Formula  Space group  Functional  Result
Zr3Si  I4/mmm, #139  r2SCAN meta-GGA  ⟨V_Bader⟩(Zr) 18.4 Å3; ⟨V_Bader⟩(Si) 25.8 Å3
ordered Hf0.5Zr1.5N  P-3m1, #164  r2SCAN meta-GGA  ⟨V_Bader⟩(Hf) 21.2 Å3; ⟨V_Bader⟩(Zr) 16.8 Å3; ⟨V_Bader⟩(N) 12.4 Å3
Rb2CrTiS4  Fddd, #70  r²SCAN+rVV10  ⟨V_Bader⟩(Rb) 29.2 Å3; ⟨V_Bader⟩(Cr) 13.2 Å3; ⟨V_Bader⟩(Ti) 10.4 Å3; ⟨V_Bader⟩(S) 35.6 Å3
Fe2MnAl  I4mm, #107  r2SCAN meta-GGA  ⟨V_Bader⟩(Fe) 14.1 Å3; ⟨V_Bader⟩(Mn) 13.5 Å3; ⟨V_Bader⟩(Al) 8.9 Å3
CuAg4Ga7  P-3m1, #164  r2SCAN meta-GGA  ⟨V_Bader⟩(Cu) 14.0 Å3; ⟨V_Bader⟩(Ag) 17.8 Å3; ⟨V_Bader⟩(Ga) 16.2 Å3
CaMgPBr  R-3m  r²SCAN+rVV10  ⟨V_Bader⟩(Ca) 13.8 Å3; ⟨V_Bader⟩(Mg) 6.4 Å3; ⟨V_Bader⟩(P) 40.1 Å3; ⟨V_Bader⟩(Br) 40.7 Å3
BaGeSi3O9  P-6c2, #188  r2SCAN meta-GGA  ⟨V_Bader⟩(Ba) 25.6 Å3; ⟨V_Bader⟩(Ge) 5.7 Å3; ⟨V_Bader⟩(Si) 2.8 Å3; ⟨V_Bader⟩(O) 15.4 Å3
CaHfNi10  Pmmm, #47  r2SCAN meta-GGA  ⟨V_Bader⟩(Ca) 12.2 Å3; ⟨V_Bader⟩(Hf) 13.5 Å3; ⟨V_Bader⟩(Ni) 12.9 Å3
Ce3PdPt2Sn3  P-62m  r2SCAN meta-GGA  ⟨V_Bader⟩(Ce) 20.7 Å3; ⟨V_Bader⟩(Pd) 21.2 Å3; ⟨V_Bader⟩(Pt) 27.1 Å3; ⟨V_Bader⟩(Sn) 23.9 Å3
Sc2Au3Zn  P-3m1, #164  r2SCAN meta-GGA  ⟨V_Bader⟩(Sc) 10.5 Å3; ⟨V_Bader⟩(Au) 24.6 Å3; ⟨V_Bader⟩(Zn) 14.1 Å3
Na2Ni(SeO3)2  P-3, #147  r²SCAN+U  ⟨V_Bader⟩(Na) 9.2 Å3; ⟨V_Bader⟩(Ni) 9.3 Å3; ⟨V_Bader⟩(Se) 12.6 Å3; ⟨V_Bader⟩(O) 15.6 Å3
La2RhPt  P21/m  r2SCAN meta-GGA  ⟨V_Bader⟩(La) 21.9 Å3; ⟨V_Bader⟩(Rh) 25.8 Å3; ⟨V_Bader⟩(Pt) 28.3 Å3
HfNbSi  P4/nmm, #129  r2SCAN meta-GGA  ⟨V_Bader⟩(Hf) 15.6 Å3; ⟨V_Bader⟩(Nb) 15.7 Å3; ⟨V_Bader⟩(Si) 21.8 Å3
InNb3S6  P6_3/mcm, #193  r2SCAN meta-GGA  ⟨V_Bader⟩(In) 17.5 Å3; ⟨V_Bader⟩(Nb) 13.3 Å3; ⟨V_Bader⟩(S) 23.8 Å3
CuP2Se  Pbca, #61  r²SCAN+rVV10  ⟨V_Bader⟩(Cu) 13.7 Å3; ⟨V_Bader⟩(P) 17.0 Å3; ⟨V_Bader⟩(Se) 27.9 Å3
Tl2CdBr8  C2/m  r²SCAN+rVV10  ⟨V_Bader⟩(Tl) 23.9 Å3; ⟨V_Bader⟩(Cd) 17.1 Å3; ⟨V_Bader⟩(Br) 37.5 Å3
Li2PtSi3  P63/mmc  r2SCAN meta-GGA  ⟨V_Bader⟩(Li) 3.5 Å3; ⟨V_Bader⟩(Pt) 26.3 Å3; ⟨V_Bader⟩(Si) 17.7 Å3
C14H14ClNO4  Cc  r²SCAN+rVV10  ⟨V_Bader⟩(C) 9.2 Å3; ⟨V_Bader⟩(H) 5.9 Å3; ⟨V_Bader⟩(O) 16.5 Å3; ⟨V_Bader⟩(N) 13.3 Å3; ⟨V_Bader⟩(Cl) 30.3 Å3
Na3GdMn3O3(AsO4)3  P6_3/m, #176  r²SCAN+U  ⟨V_Bader⟩(Na) 9.4 Å3; ⟨V_Bader⟩(Gd) 14.3 Å3; ⟨V_Bader⟩(Mn) 7.8 Å3; ⟨V_Bader⟩(As) 7.6 Å3; ⟨V_Bader⟩(O) 15.0 Å3
Li4AlCr3O8  P2/m, #10  r²SCAN+U  ⟨V_Bader⟩(Li) 2.9 Å3; ⟨V_Bader⟩(Al) 3.1 Å3; ⟨V_Bader⟩(Cr) 7.5 Å3; ⟨V_Bader⟩(O) 12.5 Å3
KCuCrSe3  P21/m  r2SCAN meta-GGA  ⟨V_Bader⟩(K) 21.5 Å3; ⟨V_Bader⟩(Cu) 12.8 Å3; ⟨V_Bader⟩(Cr) 10.7 Å3; ⟨V_Bader⟩(Se) 31.0 Å3
CsBa2Ta3O10  P4/mmm  r2SCAN meta-GGA  ⟨V_Bader⟩(Cs) 34.9 Å3; ⟨V_Bader⟩(Ba) 20.8 Å3; ⟨V_Bader⟩(Ta) 9.6 Å3; ⟨V_Bader⟩(O) 14.4 Å3
ordered K0.5Na0.5NpBr4  P-1, #2  r²SCAN+U  ⟨V_Bader⟩(K) 21.9 Å3; ⟨V_Bader⟩(Na) 10.3 Å3; ⟨V_Bader⟩(Np) 22.6 Å3; ⟨V_Bader⟩(Br) 44.4 Å3
NaTaO3  Cmcm, #63  r2SCAN meta-GGA  ⟨V_Bader⟩(Na) 8.1 Å3; ⟨V_Bader⟩(Ta) 8.9 Å3; ⟨V_Bader⟩(O) 13.9 Å3